Simulation summary

According to EAM (force field), the (10-10) surface of hexagonal Ni7Cu2 (space group P-62m) (5.9-Å-thick slab) has a surface energy of 2.83 J/m².

At the r²SCAN level, the (001) surface of monoclinic LaBrI2 (space group P2_1/m) (15.0-Å-thick slab) shows a surface energy of 0.05 J/m².

According to r2SCAN+D3(BJ)-ATM, the (110) surface of orthorhombic V3Mo (space group Cmcm) (9.8-Å-thick slab) has a surface energy of 3.29 J/m².

At the r2SCAN+SOC level, the (11-20) surface of rhombohedral PtPd2Au (space group R-3m) (11.1-Å-thick slab) (remark: doubtful: it includes the strain energy of another functional's geometry) shows a surface energy of 1.71 J/m².

At the DFT-LDA level, the (100) surface of orthorhombic In2Te (space group Cmcm) (4.3-Å-thick slab) (remark: doubtful: it includes the strain energy of another functional's geometry) shows a surface energy of 0.41 J/m².

At the r2SCAN+SOC level, the (10-10) surface of hexagonal Hf3AuCu2Zn3 (space group P-62m) (6.0-Å-thick slab) (remark: doubtful: it includes the strain energy of another functional's geometry) shows a surface energy of 2.35 J/m².

At the BLYP level, the (0001) surface of trigonal Te (space group P3121) (7.9 Å film) (remark: doubtful: it includes the strain energy of another functional's geometry) shows a surface energy of 0.42 J/m².

At the r²SCAN level, the (001) surface of SrMg2Ag (space group Cmcm) (8.4 Å film) shows a surface energy of 0.79 J/m².

At the vdW-DF-cx level, the (001) surface of triclinic BaIrO5 (space group P-1) (13.2-Å-thick slab) (remark: doubtful: it includes the strain energy of another functional's geometry) shows a surface energy of 0.66 J/m².

At the HSE12s level, the (101) surface of ZrNb4Mn5 (space group P4/mmm) (11.9 Å film) (remark: doubtful: it includes the strain energy of another functional's geometry) shows a surface energy of 0.32 J/m².

At the r2SCAN+SOC level, the (110) surface of tetragonal MoPt2Cu (space group P4/mmm) (7.8-Å-thick slab) (remark: doubtful: it includes the strain energy of another functional's geometry) shows a surface energy of 2.45 J/m².

According to HSE, the (110) surface of monoclinic Ir3Se2Te4 (space group C2/m) (7.7-Å-thick slab) (remark: doubtful: it includes the strain energy of another functional's geometry) has a surface energy of 1.22 J/m².

According to HISS, the (100) surface of In2PAs (space group Pmn21) (8.5 Å film) (remark: doubtful: it includes the strain energy of another functional's geometry) has a surface energy of 0.67 J/m².

At the MACE-MPA-0 (machine-learned potential) level, the (11-20) surface of hexagonal Ti4AuGaC2 (space group P-6m2) (7.6-Å-thick slab) shows a surface energy of 2.09 J/m².

According to MACE-MPA-0 (machine-learned potential), the (001) surface of tetragonal HfTi2V2N5 (space group I4/mmm) (10.6-Å-thick slab) has a surface energy of 1.00 J/m².

According to r²SCAN, the (001) surface of RuRh2 (space group I4/mmm) (22.7 Å film) has a surface energy of 2.53 J/m².

According to r2SCAN+D3(BJ)-ATM+SOC, the (001) surface of tetragonal HfNbAg (space group P4/nmm) (9.6-Å-thick slab) has a surface energy of 3.41 J/m².

According to MS-B86bl, the (100) surface of orthorhombic CsRbTlSb (space group Imm2) (6.9-Å-thick slab) (remark: doubtful: it includes the strain energy of another functional's geometry) has a surface energy of 0.20 J/m².

At the HSE level, the (100) surface of orthorhombic Al5P2AsSb2 (space group Imm2) (8.2-Å-thick slab) shows a surface energy of 0.71 J/m².

According to r2SCAN+rVV10, the (010) surface of β-sodium gallate (3.6-Å-thick slab) has a surface energy of 1.34 J/m².

According to GGA-PBEsol, the (110) surface of BaSrSi (space group F-43m) (5.5 Å film) has a surface energy of 0.48 J/m².

At the PET-MAD-S 1.6 (machine-learned potential) level, the (100) surface of tetragonal AuCu2Zn (space group I4/mmm) (7.5-Å-thick slab) shows a surface energy of 1.39 J/m².

At the WC level, the (010) surface of monoclinic Ge5S2SeTe2 (space group Cm) (5.9-Å-thick slab) (remark: doubtful: it includes the strain energy of another functional's geometry) shows a surface energy of 0.48 J/m².

At the PET-MAD-S 1.6 (machine-learned potential) level, the (100) surface of HgZn2Te3 (space group I-4m2) (6.6 Å film) shows a surface energy of 0.32 J/m².

At the r²SCAN level, the (11-20) surface of BaCu2Se2 (space group P-3m1) (8.3 Å film) shows a surface energy of 0.31 J/m².

According to GGA-PBEsol, the (10-10) surface of hexagonal Y3PdAl5 (space group P-62m) (18.1-Å-thick slab) has a surface energy of 1.56 J/m².

According to SevenNet-l3i5 (machine-learned potential), the (10-10) surface of trigonal Mg2Sc3Pd4 (space group P-3m1) (7.9-Å-thick slab) has a surface energy of 0.91 J/m².

According to HSE, the (110) surface of tetragonal RuNi4Ga5 (space group P4/mmm) (6.2-Å-thick slab) (remark: doubtful: it includes the strain energy of another functional's geometry) has a surface energy of 1.39 J/m².

At the r2SCAN+SOC level, the (10-10) surface of hexagonal TiRuP (space group P-62m) (16.1-Å-thick slab) (remark: doubtful: it includes the strain energy of another functional's geometry) shows a surface energy of 2.49 J/m².

At the r2SCAN+SOC level, the (100) surface of tetragonal Y5PtS4 (space group I4/mmm) (7.8-Å-thick slab) (remark: doubtful: it includes the strain energy of another functional's geometry) shows a surface energy of 1.24 J/m².

At the HSE level, the (110) surface of Au5Ag2 (space group C2/c) (9.3 Å film) (remark: doubtful: it includes the strain energy of another functional's geometry) shows a surface energy of 0.93 J/m².

According to optB88-vdW, the (001) surface of IrIn2O6 (space group Pnnm) (13.1 Å film) (remark: doubtful: it includes the strain energy of another functional's geometry) has a surface energy of 1.46 J/m².